Simulation summary

Formula  Symmetry  Theory  Result
nickel phosphide Ni3P  Cmcm, no. 63  DFT (r2SCAN)  transition temperature T_c calculated with μ* set to 0.10 0.00 K; transition temperature T_c calculated with μ* set to 0.16 0.00 K
ThPb3  Pm-3m  DFT (r2SCAN)  slope of ω(P) for the highest-energy phonon 3.8 cm-1/GPa; Grüneisen parameter γ_i of the highest-wavenumber mode 2.40; minimum Grüneisen coefficient of vibrational modes with wavenumbers of at least 50 cm-1 1.5; modulus of volume elasticity 64 GPa